DFT results

| formula | symmetry | functional | result |
|---|---|---|---|
| La2NiPtP2 | P-6m2 | r²SCAN | mean atomic volume 20.3 Å^3/atom |
| Sc2CrAlC | P4/mmm | r²SCAN | imaginary dielectric function ε_2 (interband only) at 0.5 eV 26; imaginary dielectric function ε_2 (interband only) at 0.75 eV 19; imaginary dielectric function ε_2 (interband only) at 1 eV 28; imaginary dielectric function ε_2 (interband only) at 1.25 eV 33; imaginary dielectric function ε_2 (interband only) at 1.5 eV 23; imaginary dielectric function ε_2 (interband only) at 2 eV 16 |
| C10H10O2 | P-1 | r2SCAN+rVV10 | E_hull 181 meV atom⁻¹; cohesion energy 5.02 eV/atom; ρ 1.37 g/cm³ |
| iron(II) dihydrogen diphosphate | C2/c | r2SCAN+U | m*_DOS (electrons) 21 m_0; N_C (300 K) 2.5e+21 per cm³; E(next same-spin CB) − E(lowest CB) 0.00 eV; valence band DOS mass 28 m_0; valence band effective density of states N_v at 300 K 3.8e+21 per cm³; splitting between the top valence band and the next same-spin band 0.00 eV |
| Y5Cr2C7 | Cmmm | r²SCAN | bulk modulus K 122 GPa |
| LaCuF5 | C2/c | r2SCAN+U | 2p-projected electron count per F site in the occupied bands 5.6; normalized first moment of the occupied F 2p projected density of states about the VBM -2.69 eV |
| Li2CaPaS4 | I-4m2 | r²SCAN | Pa local moment 0.88 μB |
| Li2CaZrF8 | I-4 | r2SCAN shifted to the HSE06 gap | ordinary-ray index of refraction at a wavelength of 589 nm 1.50; index of refraction for c-polarized light (589 nm) 1.51 |